First-principles data

clean TiN(100) slab, W atom (in Cl4W; bonded to 4 Cl, and to N of the surface) of the adsorbed product of the step WCl5 → WCl4* + Cl*, surface coverage 0.86 nm⁻² / RPBE ΔSCF on r2SCAN+rVV10 geometries (remark: not checked against measurements; may be in another magnetic state; the product may have lower forms; less sure for a transition metal in a compound) / W 4f7/2 BE shift from W with 6 bonded F neighbors in WF6 vapor (WF of the adsorbate-free surface added): -10.66 eV
a-InGaZnO4 terminated by OH at an areal density of 6.9 nm⁻², band of the O-H stretch of weakly hydrogen-bonded OH bonded to Ga (one mode per cell) at the reacting site before the step O-H* + MoO2Cl2 → O-MoO2Cl* + HCl, simulation cell of 1.2 nm² / r2SCAN+rVV10 (remark: such values missed their lab check in r2SCAN+rVV10; one small patch, and a learned potential made the glass) / band position (harmonic approximation): 3688 cm^-1 / harmonic frequency with H replaced by D: 2685 cm^-1
N on O's site near the interface of amorphous Al2O3 on β-Ga2O3(-201), 3.3 Å into the β-Ga2O3 from interface 1 / TASK (remark: one site in one model; the same calculation in HSE06 missed its lab check) / ε(+2/0) above the β-Ga2O3 valence band maximum: 0.73 eV / ε(0/-1) above the β-Ga2O3 valence band maximum: 2.06 eV
diamond cubic silicon, Sb-S pair (SbSi–SSi), total spin moment of 0 μB in the +1 charge state and 1 μB in the 0 charge state / DD-r2SCAN (remark: it has rearranged away from the named sites) / (+/0) thermodynamic transition level above the valence band edge: 1.00 eV / (+/0) thermodynamic transition level below the conduction band edge: 0.14 eV
corundum (alumina), Ge substitutional on Al (GeAl), total spin moment of 0 μB in the +1 charge state and 1 μB in the 0 charge state / hybrid DFT (HSE06) (remark: one charge is never the lowest (negative U); such energies were too low in their lab check) / E_em for electron capture at q = +1 (vertical, if radiative): 0.17 eV / E_abs for electron photoemission to the conduction band from q = 0 (vertical): 4.21 eV / vertical transition energy for radiative hole capture, initial charge state 0: 3.90 eV / vertical photoionisation energy for hole release from charge state +1: 7.94 eV
ZrO2:(Al,Cl) in the polar Pca2₁ phase, 3.12% cation-site Al and 1.56% anion-site Cl, relaxed lattice parameters and positions (zero stress), one Zr31AlO63Cl SQS, no configurational averaging / DFT (PBEsol) (remark: not checked against measurements) / mean optical dielectric constant: 5.47
surface reaction SiH2Cl2* → SiHCl2* + H* over PtSi(011), Si-terminated, axes b < a < c, with a preadsorbed Cl density of 6.3 per nm², A = 1.58 nm² / harmonic transition-state theory on optB88-vdW//rev-vdW-DF2 (remark: the same calculation in rev-vdW-DF2 missed its lab check on clean surfaces' barriers; the surface itself rearranges) / log10(k_1/s⁻¹), forward step, T = 200 °C: 0.6 / log10(k_1/s⁻¹), forward step, T = 300 °C: 2.5 / log10(k_1/s⁻¹), forward step, T = 400 °C: 3.8 / log10 of the reverse rate constant in s⁻¹ at 300 °C, per site at unit coverages: 5.6 / log10 of the reactive sticking probability at 300 °C, assuming no blocking by the layer: -10.3
the reaction ZrCp2Cl2* + Al(CH3)3* → ZrCp2Cl* + Al(CH3)3Cl* on Al-terminated D023-ZrAl3(110) / harmonic transition-state theory on rev-vdW-DF2 (remark: this method missed its lab check on barriers; the path may rise further; only an estimate, as no saddle converged) / log10 of the forward reaction rate per site in s⁻¹ at unit coverages and 200 °C: 7.2 / log10 of the forward reaction rate per site in s⁻¹ at unit coverages and 300 °C: 8.3 / log10 of the forward reaction rate per site in s⁻¹ at unit coverages and 400 °C: 9.1 / log10 of the reverse rate constant in s⁻¹ at 300 °C, per site at unit coverages: 8.6
formation of IrH(Me-amd)(OH)(CO)2 from Ir(Me-amd)(CO)2 and H2O by gas-phase oxidative addition, Me-amd: N,N'-dimethylacetamidinate / PW6B95-D3(BJ)//ωB97X-D3(BJ) (remark: the same calculation in ωB97M-V missed its lab check on transition metals' reaction enthalpies) / H(products) − H(reactants) at 298 K: 33.3 kJ/mol
triclinic ordered GeSe0.75S0.25 in #2, P interstitial (P_i), ordered alloy / r2SCAN+rVV10 with HSE06 band edges (remark: a lower state may be missing; a charge may not be stable) / (3+/2+) thermodynamic transition level above the valence band edge: 0.08 eV / (3+/2+) thermodynamic transition level below the conduction band edge: 1.38 eV / (2+/-) thermodynamic transition level above the valence band edge: 0.12 eV / (2+/-) thermodynamic transition level below the conduction band edge: 1.33 eV
single Sb adatom on the W(100) surface / r2SCAN+rVV10 (remark: this method missed its lab check on barriers; the slab's magnetism may be an artefact) / activation energy for adatom hopping along the easiest direction: 1.254 eV / activation energy for adatom hopping in the second easiest direction: 1.464 eV
(101) surface of α-cristobalite SiO2 bearing 4.9 single silanols per nm², with 1.2 HF per nm² added, recoil ejection of H2O from the surface, H2O kicked as a whole along the outward surface normal, no covalent bonds to the surface, H 0.12 Å below the highest atom, 1.63 nm² cell, 0 K / r2SCAN molecular dynamics (remark: not checked against measurements; may be off, as the trajectory didn't conserve energy well) / outward translational energy of desorbed H2O (estimated, 0.8522 eV recoil): 0.02 eV